| compound | symmetry | functional | r2SCAN average phonon linewidth-to-frequency ratio at room temperature [%] |
|---|---|---|---|
| HgTe | F-43m | Boltzmann equation in r²SCAN | 8.2 |